First-principles data

[GGA-PBEsol] amorphous SiO2 with 4.1 OH/nm², band of the bend of OH bonded to Si (mixed with the motion of the slab's own bonds; Si-O stretch of OH bonded to Si; the 3rd highest in wavenumber of 4 such; one mode per cell) at the reacting site before the step O-H* + Hf(NEtMe)4 → O-Hf(NEtMe)3* + HNEtMe, in-plane cell area of 1.5 nm² (remark: such values missed their lab check in r2SCAN+rVV10; one small patch, and a learned potential made the glass; less sure, as it couples to atoms that were held): harmonic wavenumber = 853 cm-1
[GGA-PBEsol] Ti5 cluster on freestanding monolayer MoS2 with one in 16 top S atoms missing, most stable structure located, not reacted with the substrate (remark: the same calculation in r2SCAN+rVV10 missed its lab check; each separated part has a vacancy of its own; rests on an intact structure that is metastable against reacting with the surface; the flat form isn't level): binding energy per atom against isolated adatoms (positive if bound) = -1.13 eV, energy to detach one atom as an isolated adatom = -1.16 eV, energy to split into adsorbed clusters of 3 and 2 atoms = 0.41 eV
[r2SCAN+rVV10] freestanding (0001)-oriented film of wurtzite GaN (P63mc, 2 cation layers thick), 2×2 lateral supercell (A = 35 Å²), F⁻ anions added on the positive polar face and H⁺ cations on the negative one, 3 per face (remark: not checked against measurements): polar displacement in the film's middle as a share of the bulk's (along the bulk's direction) = 100 %, polar displacement of the cations relative to the anions in the film's middle (in-plane magnitude) = 0.000 Å, polar displacement of the cations relative to the anions in the film's middle (toward the positive face) = 0.637 Å
[RPBE//r2SCAN+rVV10] Ge(100)-(2×1), with one Cl on each dimer atom, etch step (*Ge)2(*GeCl)GeCl + HCl(g) → (*Ge)(*GeCl)GeCl2 + *GeH (HCl breaking the Ge-Ge back bond), 1.28 nm² cell (remark: r2SCAN+rVV10 missed its lab check on barriers): activation barrier (from the adsorbed state) = 2.09 eV, transition-state energy (relative to the separated reactants) = 2.15 eV, reverse barrier = 1.09 eV, overall barrier (largest rise from any state to a later one) = 2.15 eV